* orthorhombic SiTeO₅ [Fddd, no. 70]: r²SCAN+rVV10 total magnetic moment per atom 0.0 μB per atom
* BaCo2SnN2 [P1]: r2SCAN meta-GGA (remark: the magnetic order is undecided) total magnetic moment per atom 0.0 μB per atom
* monoclinic CaPtOF₂ [P2₁/c, no. 14]: r2SCAN meta-GGA total magnetic moment per atom 0.0 μB per atom
* orthorhombic SrScZrN₃ [Pmmn, no. 59]: r2SCAN meta-GGA total magnetic moment per atom 0.0 μB per atom
* SrGaRuO5 [C2/c]: r2SCAN meta-GGA total magnetic moment per atom 0.0 μB per atom
* trigonal RhVS₃ [P3, no. 143]: r²SCAN+rVV10 (remark: the magnetic order is undecided) total magnetic moment per atom 0.2 μB per atom
* cubic TaMoMn₄ [F-43m, no. 216]: r2SCAN meta-GGA total magnetic moment per atom 0.0 μB per atom
* triclinic Sc₂IrO₅ [P1, no. 1]: r2SCAN meta-GGA total magnetic moment per atom 0.0 μB per atom
* tetragonal Mn₃Be [I4/mmm, no. 139]: r2SCAN meta-GGA total magnetic moment per atom 0.7 μB per atom
* rhombohedral LaNiInRuO₆ [R3, no. 146]: r²SCAN+U total magnetic moment per atom 0.0 μB per atom
* orthorhombic FeIr₄Al₂B [Amm2, no. 38]: r2SCAN meta-GGA (remark: the magnetic order is undecided) total magnetic moment per atom 0.5 μB per atom
* tetragonal Y₃AlN₄ [I4/mmm, no. 139]: r2SCAN meta-GGA total magnetic moment per atom 0.0 μB per atom
* orthorhombic Sr₅PtC₂S₂ [Cmcm, no. 63]: r2SCAN meta-GGA (remark: the magnetic order is undecided) total magnetic moment per atom 0.2 μB per atom
* Sc2SbNSe3 [P-3m1]: r²SCAN+rVV10 total magnetic moment per atom 0.0 μB per atom
* tetragonal Rb₄AgCuTiF₁₂ [I4₁md, no. 109]: r²SCAN+U total magnetic moment per atom 0.0 μB per atom
* Cs2Ag2HgZnAs2 [C2/m]: r²SCAN+rVV10 total magnetic moment per atom 0.0 μB per atom
* rhombohedral Y₂S₃ (yttrium sulfide) [R-3c, no. 167]: SCAN total magnetic moment per atom 0.0 μB per atom
* orthorhombic Ti₂P [Pnma, no. 62]: r2SCAN meta-GGA total magnetic moment per atom 0.0 μB per atom
* cubic ScWRu₂ [Fm-3m, no. 225]: DFT (PBEsol) total magnetic moment per atom 0.0 μB per atom
* rhombohedral SrPtF₆ [R-3m, no. 166]: r2SCAN meta-GGA total magnetic moment per atom 0.0 μB per atom
* Ti3Mn3O [Fd-3m]: r2SCAN meta-GGA (remark: the magnetic order is undecided) total magnetic moment per atom 0.0 μB per atom
* SrGaSn5 [Cm]: DFT (PBEsol) total magnetic moment per atom 0.0 μB per atom
* rhombohedral PtSnO [R-3m, no. 166]: r²SCAN+rVV10 total magnetic moment per atom 0.0 μB per atom
* triclinic Ni₂Sb₂Te₅ [P1, no. 1]: r²SCAN+rVV10 total magnetic moment per atom 0.0 μB per atom
* Ca5LaCo6N6 [P21/m]: r2SCAN meta-GGA total magnetic moment per atom 0.0 μB per atom
* W3Sn2 [Pmma]: r2SCAN meta-GGA total magnetic moment per atom 0.0 μB per atom
* MgReN3 [Fmmm]: r2SCAN meta-GGA total magnetic moment per atom 0.0 μB per atom
* monoclinic Sc₂Ge₅ [C2/m, no. 12]: r2SCAN meta-GGA total magnetic moment per atom 0.0 μB per atom
* rhombohedral CoV₂N₃ [R-3m, no. 166]: DFT (PBEsol) total magnetic moment per atom 0.0 μB per atom
* orthorhombic Ag₂HfO₃ [Immm, no. 71]: r2SCAN meta-GGA total magnetic moment per atom 0.0 μB per atom
* orthorhombic CaYMnC₂ [Pnma, no. 62]: r2SCAN meta-GGA total magnetic moment per atom 0.0 μB per atom
* triclinic Fe₉O₁₄ [P-1, no. 2]: r²SCAN+U total magnetic moment per atom 0.2 μB per atom